[DD-PBE0 on HSE06 geometries] w-AlN, Ge-for-Al substitution paired with a N self-interstitial, charge +1, spin 1/2, about Cs symmetry, nucleus: Ge with 4 N at 1.83 to 1.86 Å, part of the defect, 1.83 Å from the atom with the most spin: ⁷³Ge NQCC (eQV_zz/h) = -20.2 MHz, atomic spin population (Voronoi partitioning) = -0.004 electrons
[DFT (r2SCAN)] amorphous In-Ga-O with In:Ga = 1:5, Ga atom (bonded to 5 O at 1.83 to 2.05 Å), defect-free, quenched sample 7 (remark: such values missed their lab check; a learned potential made the glass): NQCC C_Q for Ga-71 = 20.5 MHz, electric field gradient asymmetry parameter = 0.59
[LAK on r2SCAN geometries] amorphous Ga-Zn oxide (Ga:Zn = 1:2), O atom (neighbours Ga at 1.86 Å (which has 4 O), Zn at 2.01 Å (3 O), Zn at 2.05 Å (4 O), Zn at 2.15 Å (4 O); 2.57 Å from the defect) at an O vacancy with one H 3.9 Å away (charge -1; as H on metal; the missing O was bonded to 1 Ga and 3 Zn; the metals nearest to the vacant site are Zn at 1.5 Å, Zn at 1.6 Å, Zn at 1.8 Å, Zn at 2.0 Å and Zn at 3.3 Å) (remark: such values missed their lab check; a learned potential made the glass; metals trap two of the electrons, and in HSE06 such forms are almost never as stable as charge +1): oxygen-17 quadrupolar coupling C_Q = -2.40 MHz, electric field gradient asymmetry parameter = 0.18
[BEEF-vdW on rescaled rev-vdW-DF2 geometries] N diffusing outward at the Ru(10-10) surface, the most weakly bound atom of an adsorbed layer of 10.1 N atoms/nm² (7 per cell), with the others left on the surface, from its most stable site up to 2.15 Å deep to that on the surface (remark: not checked against measurements; metastable, as a structure with another adatom moved lies lower; the saddle leads to a state with another adatom moved): overall electronic energy barrier (w/o ZPVE) = 0.33 eV
[BEEF-vdW on rev-vdW-DF2 geometries] bare RuO2(110), ordered monolayer of the carboxylic acid C19H38O2 (R-COOH → RCOO* + H*, R = octadecyl, H* on a surface anion), 2.55 molecules per nm², 1 per cell (remark: not checked against measurements; r2SCAN+rVV10's magnetism here may be an artefact): substrate work function before coating = 5.78 eV
[hybrid DFT (HSE06)] baddeleyite-type HfO2, C-for-O substitution paired with a Sr-for-Hf substitution, charge -1, spin 1/2, on the O site with 3 Hf at a mean 2.08 Å, about C1 symmetry, nucleus: Hf with 7 O at 2.04 to 2.23 Å, 3.11 Å from the atom with the most spin (remark: the isotropic part lacks core polarization): ¹⁷⁷Hf A-tensor eigenvalue of smallest magnitude = 21.8 MHz, ¹⁷⁷Hf principal hyperfine coupling constant (middle by magnitude) = 22.3 MHz, ¹⁷⁷Hf A-tensor eigenvalue of largest magnitude = 27.0 MHz
[RPBE//rev-vdW-DF2] dissociation of adsorbed AlCl3 into adsorbed AlCl2 and Cl on AlCl-precovered Ir(111) (4.8 AlCl per nm²), 1.03 nm² cell (remark: an adsorbed state may be short-lived): forward activation barrier from the adsorbed reactant = 0.40 eV
[transition-state theory on RPBE with r2SCAN+rVV10's prefactor] a single Bi adatom at an A step (with a square microfacet) of Au(111) (remark: the same calculation in r2SCAN+rVV10 missed its lab check on barriers; the prefactor is assumed, and may be tenfold off; only a scale, as the barrier is under 3 kT): exchange rate per path for step descent at 25 °C = 2.2e+11 s⁻¹, exchange rate per path for step descent at 100 °C = 3.3e+11 s⁻¹, exchange rate per path for step descent at 250 °C = 5.3e+11 s⁻¹, exchange rate per path for step descent at 400 °C = 6.8e+11 s⁻¹
[TASK on r2SCAN geometries] hexagonal ZnO (P63mc) with Pb substituting for 6.25% of the Zn atoms (2.6×10²¹ cm⁻³), periodic array of neutral dopants, at the undoped r2SCAN lattice, no spin-orbit coupling (remark: not checked against measurements): mean energy of the Pb p level in the conduction band relative to the VBM = 5.24 eV, bottom of the Pb p level in the conduction band (above the valence band edge) = 4.94 eV, upper edge of the Pb p states within the conduction band, referred to the VBM = 5.36 eV, electron occupancy of the resonant Pb p level in the conduction band = 0.0 %, share on Pb of the Pb p level in the conduction band = 37 %
[LC-ωPBE-D3(BJ)/SMD//B3LYP-D4] oxidation of the Ge–Si bond in the SiGe cluster model Ge(SiH3)3-SiH3 by ClO⁻ in water, 3 further explicit waters, etchant at 1 mol/L, an alternative to the lowest path found, one-step oxidation (remark: this method missed its lab check; only the oxidant's O transfer was searched, and its Cl transfer may be much faster; ωB97M-V's barriers for Ge and SiGe are far above those from measured etch rates): Gibbs free energy barrier at 25 °C (largest rise from the reactants or any preceding minimum) = 61.8 kJ/mol
[DFT-PBEsol] Y diffusion along the Σ5 (210)[001] symmetric tilt grain boundary in fcc Rh (remark: the same calculation in r2SCAN missed its lab check): activation energy Q for diffusion parallel to [001], incl. any defect formation = 2.91 eV
[transition-state theory on rev-vdW-DF2//r2SCAN+rVV10] non-crystalline SiO2 bearing 4.1 surface OH groups per nm², reaction O-H* + O-Sn(OMe)3* → (O)2Sn(OMe)2* + MeOH (later ligand exchange; following O-H* + Sn(OMe)4 → O-Sn(OMe)3* + MeOH; the grafted Sn is bonded to one O and one OH of the surface), 1.45 nm² cell (remark: r2SCAN+rVV10 missed its lab check on barriers; one patch of a glass that a learned potential made; the products lie above the transition state): log_10 of the elementary rate constant k in s⁻¹ for passage over the barrier at T = 100 °C = 6.9, log_10 of the elementary rate constant k in s⁻¹ for passage over the barrier at T = 200 °C = 8.1, log_10 of the elementary rate constant k in s⁻¹ for passage over the barrier at T = 300 °C = 8.9, log_10 of the elementary rate constant k in s⁻¹ for passage over the barrier at T = 400 °C = 9.5
[DFT (r2SCAN)] Si on Ga's site with added H near the interface of Al2O3 on GaN(0001), 3.5 Å into the GaN from interface 1, the Ga face, (0001), of GaN against Al2O3 (remark: one site in one model; the passivant doesn't stay bonded at the defect; its depth differs with its charge; not checked against measurements): ΔE(passivation) with H2 molecules as the source or sink of atoms, for ε_F at midgap in GaN (negative values exothermic) = 0.82 eV
[r2SCAN+rVV10] Ni_3/F-TiN(111) (full F layer on the next N sites), unreacted with the surface (remark: this method missed its lab check; rests on an intact structure that is metastable against reacting with the surface; an idealized termination): total energy difference, heaped or upright configuration minus flat-lying configuration = -0.02 eV
[DFT-PBEsol] Al3Ti (I4/mmm), antisite disorder, D022 structure, long-range order parameter 0.00, where 1 is ordered and 0 random, begun with parallel moments (remark: a cell changed shape, which a film might not allow; relaxed without spin): Fermi-level DOS per atom = 0.65 states/(eV atom), excess energy per atom over the defect-free crystal = 0.212 eV atom⁻¹
[PBE0-D3(BJ) on r2SCAN+rVV10 geometries] amorphous GeSe2, reaction Ge-Se + NH3 → Ge-NH2 + H-Se of one molecule with one Ge-Se bond, at one 2.4 Å bond picked for a low product, with the attacked Ge bonded to 4 Se, and the leaving Se to 1 Se and 1 Ge at an angle of 108° to the bond (remark: a learned potential made the glass; the highest of 2 saddles; a higher saddle may lie on the way): calculated supercell bandgap at the Γ point in the transition state = 2.16 eV
[r2SCAN+rVV10//rev-vdW-DF2] AlHI adsorbed on Al-terminated NiAl(100) (remark: the same calculation in rev-vdW-DF2 missed its lab check; some starts fell apart, so it may be short-lived): E_form (ref. Al(s), HI(g)) = -2.62 eV
[rev-vdW-DF2] saddle point for F migration into the Pd(111) surface, the most weakly bound atom of an adsorbed layer of 5.0 F atoms/nm² (3 per cell), with the others left on the surface, between its most stable site on the surface and that 2.15 to 4.3 Å deep (remark: the saddle leads to a state with a displaced host atom): maximum host-atom displacement induced by all F atoms in the cell = 2.66 Å, host-lattice strain energy per cell due to all F atoms = 2.55 eV
[HSE06 ΔSCF] amorphous InGaZnO4 with an amorphous Al2O3 overlayer, O atom (bonded to 3 Al at 1.81 to 1.88 Å; 0.6 Å into the amorphous Al2O3 from the interface) in a stack (remark: atoms' shifts narrowly missed their lab check; one small model of the interface): O 1s core-level shift with respect to the mean binding energy in the a-Al2O3 interior = -0.27 eV
[DD-PBE0 on HSE06 geometries] C (Fd-3m), Sn on C's site next to a vacancy of C, charge +1, spin 1/2, about C2h symmetry: combined contribution of all carbon atoms to the net spin magnetisation = 1.00 electrons, combined contribution of all tin atoms to the net spin magnetisation = 0.00 electrons
[B3LYP-D4/C-PCM] the first transition state in the aqueous cleavage of the Sn-O bond of Sn(OH)3-OSn(OH)2CH3 (a cluster model of a tin-oxo resist) by H3PO4, 3 further explicit waters, etchant at 1 mol/L, a path on which the metal first binds the new group; at this point: Sn-O forms: magnitude of the imaginary frequency ν‡ = 65 cm⁻¹
[PBE0-D3(BJ)//ωB97X-D3(BJ)] gas-phase dissociation LaCl2(NEt2) → LaCl(NEt2) + Cl (remark: not checked against measurements): BDE at 0 K = 5.28 eV
[r2SCAN+rVV10] polar o-HfO2 co-doped on the cation sublattice with La (6.25%) and Nb (6.25%), clamped to the polar phase's (001) plane at 0% biaxial strain, in its own lowest orientation, one quasi-random Hf28La2Nb2O64 cell: effective coordination number of O = 3.3, mean bond length at O sites = 2.131 Å
[harmonic transition-state theory on rev-vdW-DF2] Al(CH3)3* + MoF5* → Al(CH3)3F* + MoF4* on Mo(110) (remark: this method missed its lab check on barriers; only an estimate, as no saddle converged; further bonds break past the saddle): log10(k_f/s⁻¹) at 200 °C, per site at unit coverages = 6.0, log10(k_f/s⁻¹) at 300 °C, per site at unit coverages = 7.5, log10(k_f/s⁻¹) at 400 °C, per site at unit coverages = 8.5, log10 of the site-normalized backward rate constant in s⁻¹ at unit coverages, 300 °C = 3.0
[a mean-field microkinetic model on optB88-vdW//rev-vdW-DF2 (worse than guessing on published processes)] thermal ALD HfSi (substrate: HfSi(210) with b < c < a, termination: Si, pulse order: HfCl4, SiH3Cl), doses: 10 Pa for 2 s then 100 Pa for 10 s, with 5 s purges (remark: this model missed its lab check; some by-products' volatility is assumed; no growth of HfSi; that may be false, as this functional puts deposition too far uphill): net growth per cycle (GPC) of Hf at 400 °C = 0.00 atoms/nm², net growth per cycle (GPC) of Si at 400 °C = 0.00 atoms/nm²
[B3LYP-D4/C-PCM] second transition state in the aqueous oxidation of the Si-H bond of Si(OH)3-H by ClO⁻, 3 further explicit waters, etchant at 1 mol/L, multistep oxidation; at this point: H-O forms, Si-H breaks and O-Cl breaks: Si–H_LG distance (LG: leaving group) = 1.586 Å, magnitude of the imaginary frequency ν‡ = 428 cm⁻¹
[optB86b-vdW on r2SCAN geometries] TaTiN2 (I41/amd, no. 141), Sb-for-N substitution, an ordered alloy (remark: not checked against measurements): Sb impurity formation energy, referenced to bulk Sb and N2 = 10.14 eV
[ωB97M-V//ωB97X-D3(BJ)] gas-phase silyl group transfer between MoOCl3 and Si2Cl6 producing MoO(SiCl3)Cl2 and SiCl4 (remark: not checked against measurements): enthalpy of reaction at 298 K = -40.1 kJ/mol, free enthalpy of reaction Δ_rG at 100 °C and 1 bar = -34.8 kJ/mol, free enthalpy of reaction Δ_rG at 200 °C and 1 bar = -33.7 kJ/mol, free enthalpy of reaction Δ_rG at 300 °C and 1 bar = -32.6 kJ/mol, free enthalpy of reaction Δ_rG at 400 °C and 1 bar = -31.5 kJ/mol
[HISS] As_2O≡Ga• centre near the interface of Al2O3 on Ga-terminated GaAs(001), 0.8 Å into the GaAs from interface 1, the upper cation-terminated (001) face of GaAs against Al2O3, total charge 0, reaction: among the atoms of Ga• + HF, a step that breaks As-Ga, Al-O and F-H and forms Al-F (remark: one path at one site in one model; a more direct path may be much lower; an end point may not be fully relaxed; not checked against measurements): energy of the transition state with respect to the neutral dangling bond plus free HF = 0.11 eV
[PBEsol on HSE06 geometries] zinc-blende GaP (F-43m), Sb on Ga's site, charge -1, spin 1/2, about C3v symmetry, nucleus: Ga with 4 P at 2.35 to 2.37 Å, 3.29 Å from the atom with the most spin, mean of 3 alike: atomic spin population (Voronoi partitioning) = 0.018 electrons
[r2SCAN on r2SCAN+rVV10 geometries] OH- and H-passivated Si(100)-2×1 (one of each per dimer, OH lining one side of the row and H the other), O atom (in C3HCoNO4; bonded to N, and to Si of the surface) of reacted Co(CO)3(NO) (turned into C3HCoNO4 (with H from the slab, on Si)), coverage 0.85 per nm² (remark: the surface is metastable, as it has a lower form; other products may be lower): Bader atomic charge q(O) in the electronic ground state = -0.98 e
[HSE06 on r2SCAN geometries] GaAlAs2 (P-4m2) with Be on 12.5% of the Ga sites (1.4×10²¹ cm⁻³), ordered alloy, periodic array of neutral dopants, at the undoped r2SCAN lattice, no spin-orbit coupling (remark: not checked against measurements): folding-corrected band slope dE/dk at the Fermi surface relative to the undoped band's = 0.99, Bloch character of the unfolded band at the Fermi energy = 98 %, Be contribution to the band at the Fermi level = 1.7 %, projection of the pristine host band onto the atom the dopant replaces, at the Fermi surface = 1.9 %